ordered AlSb0.5P0.5 (I-42d, tetragonal), at 2 GPa by TASK => photon energy at which the absorption coefficient reaches 10 μm⁻¹ 3.456 eV, optical reflectivity at a wavelength of 589 nm 23.78 %, refractive index at 589 nm 2.904, k (589 nm) 0.032, refractive index at 193 nm 1.772, k (193 nm) 2.897
Li2YLuS4 (I-4m2, tetragonal) by r²SCAN-L => photon energy at which the absorption coefficient reaches 10 μm⁻¹ 3.233 eV, optical reflectivity at a wavelength of 589 nm 20.59 %, refractive index at 589 nm 2.661, k (589 nm) 0.000, refractive index at 193 nm 2.309, k (193 nm) 1.269
BiNbO4 (C2/c, monoclinic) by r2SCAN meta-GGA => photon energy at which the absorption coefficient reaches 10 μm⁻¹ 3.170 eV, optical reflectivity at a wavelength of 589 nm 20.62 %, refractive index at 589 nm 2.663, k (589 nm) 0.000, refractive index at 193 nm 2.482, k (193 nm) 1.510
BaAg2SnSe3Te (P1), -3% biaxial strain in the (001) plane by HSE06 hybrid DFT => photon energy at which the absorption coefficient reaches 10 μm⁻¹ 2.570 eV, optical reflectivity at a wavelength of 589 nm 24.96 %, refractive index at 589 nm 2.995, k (589 nm) 0.076, refractive index at 193 nm 2.006, k (193 nm) 1.834
Pb2FeH6 (Fm-3m) by r2SCAN meta-GGA => photon energy at which the absorption coefficient reaches 10 μm⁻¹ 2.671 eV, optical reflectivity at a wavelength of 589 nm 29.85 %, refractive index at 589 nm 3.398, k (589 nm) 0.182, refractive index at 193 nm 1.457, k (193 nm) 2.982
HfO2 (Pa-3, cubic), lattice parameters set to PtO2 values by r2SCAN meta-GGA => photon energy at which the absorption coefficient reaches 10 μm⁻¹ 5.793 eV, optical reflectivity at a wavelength of 589 nm 14.36 %, refractive index at 589 nm 2.220, k (589 nm) 0.000, refractive index at 193 nm 3.420, k (193 nm) 1.047; vs lab value: unstrained HfO2 (phase not stated): refractive index = 1.95 (infrared)
ordered Sn0.75Ge0.25Te (P2/c, monoclinic), +3% strain along [001], no Poisson relaxation by mBJ => photon energy at which the absorption coefficient reaches 10 μm⁻¹ 0.953 eV, optical reflectivity at a wavelength of 589 nm 67.21 %, refractive index at 589 nm 3.759, k (589 nm) 4.817, refractive index at 193 nm 1.379, k (193 nm) 1.619
γ-Si3N4 (Fd-3m) by revTPSS => photon energy at which the absorption coefficient reaches 10 μm⁻¹ 5.790 eV, optical reflectivity at a wavelength of 589 nm 16.15 %, refractive index at 589 nm 2.344, k (589 nm) 0.000, refractive index at 193 nm 3.056, k (193 nm) 0.356; vs lab value: Si3N4 (amorphous): refractive index = 2.05 (infrared)
trigonal Se, [11-20], [0001] shear strain component = +1.5% by HSE06+D3 => photon energy at which the absorption coefficient reaches 10 μm⁻¹ 2.597 eV, optical reflectivity at a wavelength of 589 nm 24.30 %, refractive index at 589 nm 2.945, k (589 nm) 0.000, refractive index at 193 nm 1.894, k (193 nm) 0.965; vs lab value: unstrained Se (trigonal, P3121): refractive index = 3 (single crystal, at 589 nm, in the basal plane)
PbTiO3 (R-3c, rhombohedral) by r2SCAN meta-GGA => photon energy at which the absorption coefficient reaches 10 μm⁻¹ 3.055 eV, optical reflectivity at a wavelength of 589 nm 24.92 %, refractive index at 589 nm 2.993, k (589 nm) 0.003, refractive index at 193 nm 2.332, k (193 nm) 1.715; vs lab value: PbTiO3 (P4mm): refractive index = 2.6977 (at 589 nm)
MgVO3 (Cmcm) by HSE06 hybrid DFT => photon energy at which the absorption coefficient reaches 10 μm⁻¹ 4.269 eV, optical reflectivity at a wavelength of 589 nm 7.901 %, refractive index at 589 nm 1.782, k (589 nm) 0.000, refractive index at 193 nm 2.162, k (193 nm) 0.003
Y2Se3 (P-3m1), +2.25% shear strain between [1-100] and [0001] by MN15-L => photon energy at which the absorption coefficient reaches 10 μm⁻¹ 2.619 eV, optical reflectivity at a wavelength of 589 nm 27.43 %, refractive index at 589 nm 3.197, k (589 nm) 0.091, refractive index at 193 nm 1.987, k (193 nm) 1.990
BaHfSe3 (Amm2, orthorhombic) by DFT-LDA => photon energy at which the absorption coefficient reaches 10 μm⁻¹ 1.368 eV, optical reflectivity at a wavelength of 589 nm 37.07 %, refractive index at 589 nm 3.698, k (589 nm) 1.197, refractive index at 193 nm 2.171, k (193 nm) 1.596
Hg2ZnSeTe2 (P3m1, trigonal), at 6 GPa by TASK => photon energy at which the absorption coefficient reaches 10 μm⁻¹ 2.035 eV, optical reflectivity at a wavelength of 589 nm 30.13 %, refractive index at 589 nm 3.329, refractive index at 193 nm 2.146, k (193 nm) 1.885
MgGeIn2O5 (P3m1, trigonal) by rev-vdW-DF2 => photon energy at which the absorption coefficient reaches 10 μm⁻¹ 2.680 eV, optical reflectivity at a wavelength of 589 nm 21.37 %, refractive index at 589 nm 2.709, k (589 nm) 0.156, refractive index at 193 nm 1.832, k (193 nm) 1.181
Al6TeSe2S3 (P3m1), on the lattice of Ga6TeSe2S3 by HSE06+D3 => photon energy at which the absorption coefficient reaches 10 μm⁻¹ 3.409 eV, optical reflectivity at a wavelength of 589 nm 19.52 %, refractive index at 589 nm 2.583, k (589 nm) 0.000, refractive index at 193 nm 2.503, k (193 nm) 2.210